r2SCAN+rVV10 run on C₂H₂Cl₂Cu₂N₃ (space group Pnna) finished: mean Bader basin volume (Cu) = 13.1 Å³, mean Bader basin volume (C) = 8.1 Å³, mean Bader basin volume (N) = 11.8 Å³, mean Bader basin volume (H) = 5.5 Å³, mean Bader basin volume (Cl) = 26.4 Å³
r²SCAN run on CrPd₇Cu₄ (space group C2/m) finished: mean Bader basin volume (Cr) = 10.2 Å³, mean Bader basin volume (Pd) = 15.8 Å³, mean Bader basin volume (Cu) = 11.2 Å³
r²SCAN run on V₁₂RhGe₃ (space group Pmmm) finished: mean Bader basin volume (V) = 11.5 Å³, mean Bader basin volume (Rh) = 20.0 Å³, mean Bader basin volume (Ge) = 18.2 Å³
r2SCAN+rVV10 run on Sr₈PtBi₅ (space group I-4) finished: mean Bader basin volume (Sr) = 21.7 Å³, mean Bader basin volume (Pt) = 45.5 Å³, mean Bader basin volume (Bi) = 55.4 Å³
r2SCAN+rVV10 run on InSb₃S₆ (space group Cmc2₁) finished: mean Bader basin volume (In) = 19.6 Å³, mean Bader basin volume (Sb) = 22.5 Å³, mean Bader basin volume (S) = 29.0 Å³
r²SCAN run on RuP₃ (space group P-1) finished: mean Bader basin volume (Ru) = 14.8 Å³, mean Bader basin volume (P) = 15.5 Å³
r2SCAN+rVV10 run on La₄AuO₄I₃ (space group Amm2) finished: mean Bader basin volume (La) = 19.8 Å³, mean Bader basin volume (Au) = 35.2 Å³, mean Bader basin volume (O) = 13.3 Å³, mean Bader basin volume (I) = 40.8 Å³
r2SCAN+rVV10 run on RbNbOCl₄ (space group C2) finished: mean Bader basin volume (Rb) = 26.0 Å³, mean Bader basin volume (Nb) = 10.5 Å³, mean Bader basin volume (O) = 15.2 Å³, mean Bader basin volume (Cl) = 30.0 Å³